Calculated properties

Q: What does r2SCAN meta-GGA give for trigonal BaAlSiH in P3m1?
A: The bulk over shear modulus is 1.28, the longitudinal sound speed is 5.36 km/s, the transverse sound speed is 3.32 km/s, the mean sound speed is 3.66 km/s, the Debye temperature is 393 K and the minimum lattice thermal conductivity is 0.87 W/(m K).